First-principles data

[r2SCAN+rVV10] Rh2Si2Se (P2/m): magnetic moment = 0.00 Bohr magnetons per atom
[DFT (r2SCAN)] Cu₂Pd₅V (#123): magnetic moment = 0.00 Bohr magnetons per atom
[r2SCAN+rVV10] TiHfSe₃ (#148): magnetic moment = 0.00 Bohr magnetons per atom
[r2SCAN+rVV10] ZnY₂Se₄ (#62): magnetic moment = 0.00 Bohr magnetons per atom